Computed values

TlMn<sub>2</sub>AgTe<sub>4</sub> (I-42m) | HSE06 hybrid DFT | calculated smallest direct gap: 1.388 eV | largest spin moment on one atom: 4.601 μB
In3GaSe4 (R3m), +3% biaxial strain in the (0001) plane | r2SCAN+D3(BJ) | calculated smallest direct gap: 0.241 eV